Simulation summary

With HSE06, we obtain for Al3MnY3SiGe (P-6, no. 174) a D(E) averaged from about 0.4 eV below to about 0.4 eV above E_F of 0.335 states/eV per atom, a spin polarization P close to the Fermi level of 5.64 % and a maximum site-projected spin moment of 3.609 Bohr magnetons. Calculations on Pd2WNbSi2 (P21/m, no. 11) with vdW-DF-cx yield a D(E) averaged from about 0.4 eV below to about 0.4 eV above E_F of 0.479 states/eV per atom. Calculations on a neutral Sr vacancy in SrMg2InGe (I4mm) (25-atom cell) with HSE06 yield a D(E) averaged from about 0.4 eV below to about 0.4 eV above E_F of 0.228 states/eV per atom. Calculations on Mg4ZrNb3N8 (R-3m) with PBEsol yield a D(E) averaged from about 0.4 eV below to about 0.4 eV above E_F of 0.275 states/eV per atom. Calculations on SnPtRuSc (I-4m2, no. 119) with HSE12 yield a D(E) averaged from about 0.4 eV below to about 0.4 eV above E_F of 0.187 states/eV per atom. Calculations on a neutral vacancy on the sulfur sublattice (V_S) in Ti4SiC2S (P-6m2, no. 187) (32-atom simulation cell) with LDA yield a D(E) averaged from about 0.4 eV below to about 0.4 eV above E_F of 0.438 states/eV per atom. Calculations on Sn substituting for Pd in B2 PdAl (Pm-3m) (1 in 16) with HSE06 yield a D(E) averaged from about 0.4 eV below to about 0.4 eV above E_F of 0.235 states/eV per atom. Calculations on a neutral vacancy on the aluminum sublattice (V_Al) (next to 2 Al, 8 Cu and 1 Ni) in Al4Cu5Ni (Cm, no. 8) (30-atom simulation cell) with PBEsol yield a D(E) averaged from about 0.4 eV below to about 0.4 eV above E_F of 0.346 states/eV per atom. Calculations on a neutral gold-on-cobalt antisite (Au_Co) in AuCo4Sc (F-43m, no. 216) (24-atom simulation cell) with r2SCAN yield a D(E) averaged from about 0.4 eV below to about 0.4 eV above E_F of 0.900 states/eV per atom, a spin polarization P close to the Fermi level of -61.13 %, a total magnetic moment per cell of 23.21 Bohr magnetons and a maximum site-projected spin moment of 1.772 Bohr magnetons. Calculations on a neutral Se vacancy (site 7 of 9) in Pt5SSe9 (P3m1) (45-atom cell) with r2SCAN yield a D(E) averaged from about 0.4 eV below to about 0.4 eV above E_F of 0.237 states/eV per atom. With PBEsol, we obtain for GaPd6Ca2 (C2/m, no. 12) a D(E) averaged from about 0.4 eV below to about 0.4 eV above E_F of 0.405 states/eV per atom, a Hill-averaged shear modulus G_H of 37.22 GPa, an E_VRH of 100.8 GPa, a ν (Hill average) of 0.354, an aggregate compressional wave velocity V_P of 4.465 km/s and a transverse sound velocity v_t of the polycrystalline aggregate of 2.124 km/s. Calculations on a neutral nickel-on-manganese antisite (Ni_Mn) in Ni2PtFe2Mn (Pmmm, no. 47) (36-atom simulation cell) with PBEsol yield a D(E) averaged from about 0.4 eV below to about 0.4 eV above E_F of 1.016 states/eV per atom, a spin polarization P close to the Fermi level of 4.14 %, a total magnetic moment per cell of 4.449 Bohr magnetons and a maximum site-projected spin moment of 2.995 Bohr magnetons. Calculations on ZrLaBa2O6 (C2/m, no. 12) with MS1 yield a D(E) averaged from about 0.4 eV below to about 0.4 eV above E_F of 0.927 states/eV per atom. With r2SCAN-L, we obtain for Hf7C2N5 (I4/mmm, no. 139) a D(E) averaged from about 0.4 eV below to about 0.4 eV above E_F of 0.246 states/eV per atom. Calculations on a neutral vacancy on the rhodium sublattice (V_Rh) in Ni4RhSc (F-43m, no. 216) (24-atom simulation cell) with r2SCAN yield a D(E) averaged from about 0.4 eV below to about 0.4 eV above E_F of 1.093 states/eV per atom, a spin polarization P close to the Fermi level of -52.76 %, a total magnetic moment per cell of 9.52 Bohr magnetons and a maximum site-projected spin moment of 0.671 Bohr magnetons. With OFR2, we obtain for substitutional tungsten on the chromium site (W_Cr) in beta-Cr2N (P-31m, no. 162) (1 of 18 replaced) a D(E) averaged from about 0.4 eV below to about 0.4 eV above E_F of 1.060 states/eV per atom.